HfTiSe₂Te₂ in P3m1, #156, (0001) in-plane biaxial strain of -2%; r2SCAN+rVV10; D(E) averaged from about 0.2 eV below to about 0.2 eV above E_F: 0.290 states/eV per atom; E_strain: 7.195 meV/atom; half-trace of the in-plane stress tensor (compression negative): -2.157 GPa
Au₂PdCuIn₂ in C2, #5; GGA-PBEsol; D(E) averaged from about 0.2 eV below to about 0.2 eV above E_F: 0.424 states/eV per atom; Drude ħω_p (rms average over x, y and z): 6.280 eV; orientation-averaged ρλ product: 10.47 10⁻¹⁶ Ω m²
WMoRh6 in P-6m2; HSE06 hybrid DFT; D(E) averaged from about 0.2 eV below to about 0.2 eV above E_F: 0.643 states/eV per atom
L12 Ni₃Ge, -4.5% equibiaxial strain in (111), other strain components zero; r2SCAN meta-GGA (remark: doubtful: the average over energy may be far from the value at the Fermi level itself, and can even change the other way); D(E) averaged from about 0.2 eV below to about 0.2 eV above E_F: 0.511 states/eV per atom
ordered PdGe₀.₅Si₀.₅ in Pmc2₁, #26, same cell size and shape as Ni₂GeSi; r2SCAN+rVV10; D(E) averaged from about 0.2 eV below to about 0.2 eV above E_F: 0.174 states/eV per atom
TiGe in P2₁3, #198; GGA-PBEsol; D(E) averaged from about 0.2 eV below to about 0.2 eV above E_F: 0.972 states/eV per atom
SnPt2Se6 in P-3m1, at 8 GPa; HSE06+D3(BJ); D(E) averaged from about 0.2 eV below to about 0.2 eV above E_F: 0.088 states/eV per atom
MoNi₂Ga in P4/mmm, #123, same cell size and shape as MoNi₂Al; r2SCAN meta-GGA; D(E) averaged from about 0.2 eV below to about 0.2 eV above E_F: 0.834 states/eV per atom; Drude ħω_p (rms average over x, y and z): 5.880 eV; unscreened plasma energy in the basal plane: 6.190 eV; intraband plasma frequency ω_p (E ∥ c): 5.204 eV; orientation-averaged ρλ product: 6.966 10⁻¹⁶ Ω m²; ab-plane ρ × λ: 6.109 10⁻¹⁶ Ω m²
Mo₃C₂ in R3̄c, #167; HSE06 hybrid DFT; D(E) averaged from about 0.2 eV below to about 0.2 eV above E_F: 0.579 states/eV per atom
NiBi₂ in C2/m, #12; HSEsol; D(E) averaged from about 0.2 eV below to about 0.2 eV above E_F: 0.359 states/eV per atom
ZrNbWPd in Immm, #71, under uniaxial strain of +2% in the [010] direction; GGA-PBEsol; D(E) averaged from about 0.2 eV below to about 0.2 eV above E_F: 0.816 states/eV per atom; E_strain: 3.496 meV/atom; tension-positive uniaxial stress: 3.187 GPa
Sc₂CoPd in P4/mmm, #123; optB88-vdW; D(E) averaged from about 0.2 eV below to about 0.2 eV above E_F: 0.564 states/eV per atom; average Fermi velocity: 5.037 10⁵ m/s; near-E_F spin polarization: 7.56 %; maximum local spin moment: 0.698 μ_B